Calculated properties

DFT (r2SCAN) run on niobium dioxide (NbO2) (space group P2_1/c, monoclinic) finished: shear modulus = 87 GPa, Young's modulus = 232 GPa [lab value: NbO2 (tetragonal, I41/a): shear modulus = 97.7 GPa (298 K, Hill average from single-crystal constants, ultrasonic pulse)]
DFT (r2SCAN) run on GaHf2Sb3 (space group P-4m2, tetragonal) finished: shear modulus = 66 GPa, Young's modulus = 163 GPa
DFT-PBEsol run on Zr2WRe3 (space group P63/mmc) finished: bulk modulus = 258 GPa
PBEsol+DMFT at 600 K with a fixed double counting run on Co2LiPd2ScSn2 (space group P4mm, tetragonal), double counting: fixed, bands: pbesol, kelvin: 600 finished: magnetic ions' share of the states at the poorer edge of the gap by DMFT, taken as 0 if there is no gap or a wide band sets it = 0.00 %
r²SCAN+rVV10 run on ClF3Tc (space group P2_1/c, monoclinic) finished: formation energy = -2.0 eV/atom
hybrid DFT (HSE06) run on Rb5K4Pt2C4I5 (space group C2/m) finished: calculated least direct gap = 1.73 eV
hybrid DFT (HSE06) run on Cs4I2O (space group I4/mmm, tetragonal) finished: calculated band gap = 2.0 eV
DFT (r2SCAN) run on NSe4SrV3 (space group Cmc2_1, orthorhombic) (remark: the magnetic order is undecided) finished: magnetic moment = 0.1 μB/atom
DFT (r2SCAN) run on As4BaKLi2Nb2 (space group P-4m2, tetragonal), (001)-oriented surface finished: work function = 1.3 eV
DFT (r2SCAN) run on Ba2HfN5Re (space group Pnma, orthorhombic) finished: static dielectric constant = 30
r²SCAN+U run on Ba2Ti5ReO14 (space group R-3m) finished: magnetisation with spins free to turn = 0.00 T, net moment per magnetic atom with spins free to turn = 0.00 μB
DFT (r2SCAN) run on Cu3MgSiZn (space group R3m, rhombohedral) finished: volume = 13 Å³/atom
DFT (r2SCAN) run on alpha-cristobalite aluminum phosphate, (110)-oriented surface finished: surface energy = 0.9 J/m2
r²SCAN+U run on O9SiV4 (space group Pc, monoclinic) finished: largest altermagnetic splitting = 0.03 eV, mean altermagnetic splitting = 0.004 eV, lead of the best altermagnetic order over the best other = 0.0 meV per magnetic atom
DFT (r2SCAN) run on GaHf2O4 (space group P2_1/m, monoclinic) finished: magnetic moment = 0.0 μB/atom
r²SCAN with spin-orbit coupling, self-consistent run on AlFe2Os (space group P4_2/mmc, tetragonal) finished: self-consistent anisotropy constant K in r2SCAN = -3.26 MJ/m³, self-consistent anisotropy energy per magnetic atom in r2SCAN = -0.526 meV